an interstitial O2 molecule in amorphous In-Zn oxide (In:Zn = 1:1) by r2SCAN (remark: a learned potential made the glass; not checked against measurements, and a related check on crystals missed; the sites that gave a value needn't be typical) => standard deviation over sites beside voids of the transition level (0/-1) 0.25 eV
molecule of O2 occupying an interstice of the amorphous InGaZnO4 network by HSE06 (relaxed in HSE06) (remark: a learned potential made the glass; not checked against measurements, and a related check on crystals missed) => standard deviation over sites beside voids of the transition level (0/-2) 0.17 eV, standard deviation over sites beside voids of the transition level (0/-1) 0.38 eV